OH-terminated amorphous SiO2 (4.1 OH nm⁻²), reaction O-H* + HfCpCl3 → O-HfCl3* + CpH (HfCpCl3 = trichloro(cyclopentadienyl)hafnium) at a full inhibitor layer of bis(dimethylamino)dimethylsilane (bound by SiMe2(NMe2)2 + H* → SiC4H12N* + C2H7N; 2.1 per nm²), less one molecule per cell,, 1.45 nm² surface unit cell by ωB97M-V//r2SCAN+rVV10 (remark: not checked against measurements; one patch of a glass that a learned potential made; the reference layer relaxed to a lower form; the slab has a lower form) => ETS − E(separated reactants) 0.86 eV, surface reaction barrier starting from the adsorbed state 1.67 eV, change in transition-state energy due to the inhibitor (inhibited − uninhibited, most favorable site on each) 0.74 eV, ΔE_rxn (separated reactants → adsorbed products) -0.05 eV, overall reaction energy, separated reactants to separated products 0.01 eV